Computed values

DD-r2SCAN + one-dimensional multiphonon theory with HSE06 coupling gives Ir in an interstitial position in elemental silicon (total magnetic moment 1 μB for q = 0 and 0 μB for q = -1) (remark: from an extrapolated curve; other routes probably dominate; such values missed their lab check badly, and real capture can be far faster) a σ$_{p}$ (direct multiphonon, 300 K, q = -1) of 2.7e-18 cm².
r2SCAN + one-dimensional multiphonon theory with HSE06 coupling gives a N–H defect pair (N$_{i}$–H$_{i}$) in baddeleyite-type hafnium(IV) oxide (net magnetization 0 μB (q = +2), 1 μB (q = +1), metastable geometry for q = +2) (remark: a lower electronic state was found; one charge is never the lowest (negative U); one vibration describes it poorly; the host also self-traps holes; such values missed their lab check badly, and real capture can be far faster) a σ$_{p}$ (direct multiphonon, 300 K, q = +1) of 1.5e-19 cm².
DD-r2SCAN + one-dimensional multiphonon theory with HSE06 coupling gives Ru in an interstitial position in gallium mononitride (net magnetization 1 μB (q = +1), 0 μB (q = 0), metastable geometry for q = 0) (remark: one charge is never the lowest (negative U); the carrier changes its orbital on the way; from an extrapolated curve; other routes probably dominate; such values missed their lab check badly, and real capture can be far faster) a direct NMP electron capture cross section, 300 K, charge state +1 of 4.5e-18 cm².
HSE06 + one-dimensional multiphonon theory predicts that Pt on the Ga site in indium gallium zinc oxide (P2/m, No. 10) (no cation disorder, net spin moment per supercell 1 μB in charge state 0 and 0 μB in charge state -1) (remark: such values missed their lab check badly, and real capture can be far faster) has a direct NMP electron capture cross section, 300 K, charge state 0 of 1.1e-15 cm², a direct NMP electron capture cross section, 150 K, charge state 0 of 4.4e-16 cm², a direct NMP electron capture cross section, 450 K, charge state 0 of 1.6e-15 cm², a nonradiative electron capture coefficient at 300 K, direct multiphonon emission, for a center initially in charge state 0 of 2.5e-08 cm³/s and an activation energy of the electron capture cross-section near 300 K, charge state 0 of 0.03 eV.
HSE06 + one-dimensional multiphonon theory predicts that Cr on the Si site in 4H-carborundum (P6$_{3}$mc, No. 186) (Si_k site, net magnetic moment 2 μB when the charge is 0 and 3 μB when it is -1) (remark: from an extrapolated curve; such values missed their lab check badly, and real capture can be far faster) has a direct NMP electron capture cross section, 300 K, charge state 0 of 6.7e-16 cm², a direct NMP electron capture cross section, 150 K, charge state 0 of 8.5e-16 cm², a direct NMP electron capture cross section, 450 K, charge state 0 of 6.5e-16 cm², a nonradiative electron capture coefficient at 300 K, direct multiphonon emission, for a center initially in charge state 0 of 1.3e-08 cm³/s and an activation energy of the electron capture cross-section near 300 K, charge state 0 of 0.00 eV.
r2SCAN + one-dimensional multiphonon theory with HSE06 coupling gives Ag in an interstitial position in β-trisilicon tetranitride (total magnetic moment 1 μB for q = 0 and 0 μB for q = -1) (remark: depends on where the coupling is taken; such values missed their lab check badly, and real capture can be far faster) a direct NMP electron capture cross section, 300 K, charge state 0 of 1.2e-15 cm².
r2SCAN + one-dimensional multiphonon theory with HSE06 coupling gives a silicon–oxygen divacancy (Vac$_{Si}$–Vac$_{O}$) in alpha-quartz silicon(IV) oxide (net magnetization 0 μB (q = 0), 1 μB (q = -1), metastable geometry for q = -1) (remark: a lower electronic state was found; the carrier changes its orbital on the way; one vibration describes it poorly; from an extrapolated curve; other routes probably dominate; such values missed their lab check badly, and real capture can be far faster) a direct NMP electron capture cross section, 300 K, charge state 0 of 1.1e-17 cm².